Calculated properties

formula  system  method  remark  result
reaction HfHCpN* → HfH(Cp)* + N* on Hf/N-terminated HfN(100)  -  optB88-vdW//rev-vdW-DF2  this method puts whole depositions too far uphill  reaction energy relative to isolated adsorbed species, without coadsorbate interactions 2.47 eV
7-cation-layer free-standing (0001) slab of hexagonal wurtzite ZnO (P63mc)  2×2 cell, with 2 × (OH⁻ added on the positive face and H⁺ added on the negative face), doped with 1 Ga for Zn and 1 N for O per 36 Å² cell, dopants in the outermost cation layer at the polarization's positive face  one-shot HSE06 on r2SCAN+rVV10 orbitals and geometries  the same calculation in r2SCAN+rVV10 missed its lab check  Ga segregation energy relative to the film centre, negative when favourable -0.375 eV per Ga